Calculated properties

r²SCAN gives Am2O2I (C2/m) a mean Bader basin volume (Am) of 21.3 Å³, a mean Bader basin volume (O) of 14.0 Å³ and a mean Bader basin volume (I) of 42.1 Å³.
r²SCAN predicts that ThNi4Cd (F-43m) has a mean Bader basin volume (Th) of 19.6 Å³, a mean Bader basin volume (Ni) of 13.2 Å³ and a mean Bader basin volume (Cd) of 16.8 Å³.
r²SCAN predicts that SrAu2ZnGa2 (P-3m1) has a mean Bader basin volume (Sr) of 19.9 Å³, a mean Bader basin volume (Au) of 26.8 Å³, a mean Bader basin volume (Zn) of 13.7 Å³ and a mean Bader basin volume (Ga) of 18.5 Å³.
r²SCAN predicts that La3SiN3Se2 (R-3) has a mean Bader basin volume (La) of 21.1 Å³, a mean Bader basin volume (Si) of 3.3 Å³, a mean Bader basin volume (N) of 16.7 Å³ and a mean Bader basin volume (Se) of 35.9 Å³.